Ir$_{4}$Zn$_{5}$ (#139); PET-OMat-S (machine-learned potential); E$_{form}$ -0.01 eV per atom
SnGeSTe (#6); TM (remark: doubtful: it includes the strain energy of another functional's geometry); E$_{form}$ -0.28 eV per atom
hafnium germanate (HfGeO$_{4}$) (#115); GGA-PBEsol; E$_{form}$ -2.48 eV per atom
Cu₄Si₂SeSTe₄ (Cm, monoclinic); DFT-LDA (remark: doubtful: it includes the strain energy of another functional's geometry); E$_{form}$ -0.12 eV per atom